{"formula": "Si₀.₅Ge₀.₅(100)-(2×1) with one H on each dimer atom, then H replaced by F at 0.8 per nm²", "case": "recoil ejection of SiF from the surface, kick along the outward normal to the group SiF as a whole, which has 2 Si-Si and 1 Si-Ge bonds to the surface and whose Si lies 1.57 Å below the highest atom, 1.22 nm² cell at 0 K, one trajectory after a recoil of 8.598 eV", "xc": "r²SCAN molecular dynamics", "largest displacement in the slab (as the SiF comes clear) [Å]": 1.08}
{"formula": "initially bare MgO(100), then modified (O replaced by 2 F: 11.4 per nm²)", "case": "recoil ejection of MgF from the surface, kick along the outward normal to the group MgF as a whole with ligands that it shared with its neighbours, which has 4 Mg-F and 1 F-Mg bonds to the surface and whose Mg lies 0.45 Å below the highest atom, 1.41 nm² cell at 0 K, one trajectory after a recoil of 13.8 eV", "xc": "r²SCAN molecular dynamics", "largest displacement in the slab (as the MgF comes clear) [Å]": 0.83}
{"formula": "molybdenum (110) (clean starting surface, added chlorine coverage 7.2 nm⁻²)", "case": "recoil ejection of MoCl from the surface, kick along the outward normal to the group MoCl as a whole with ligands that it shared with its neighbours, which has 10 Mo-Mo, 1 Mo-Cl and 2 Cl-Mo bonds to the surface and whose Mo lies 1.90 Å below the highest atom, 0.84 nm² cell at 0 K, one trajectory after a recoil of 10.42 eV", "xc": "r²SCAN molecular dynamics", "largest displacement in the slab (as the MoCl comes clear) [Å]": 0.48}
{"formula": "initially bare β-Si3N4(10-10), then modified (added HF: 6.8 per nm²)", "case": "recoil ejection of NH3 from the surface, kick along the outward normal to the group NH3 as a whole, which has no covalent bonds to the surface and whose N lies 0.69 Å below the highest atom, 1.32 nm² cell at 0 K, one trajectory after a recoil of 0.4899 eV", "xc": "r²SCAN molecular dynamics", "remark": "may be off, as the trajectory didn't conserve energy well", "largest displacement in the slab (as the NH3 comes clear) [Å]": 0.22}